Calculated properties

[DFT-LDA] RuPBr in No. 187, under 0.5 GPa pressure: net spin moment = 0.32 μB per atom
[DFT (PBE)] CuAsO2 in P21/m, at 4 GPa: theoretical minimum direct band gap = 1.348 eV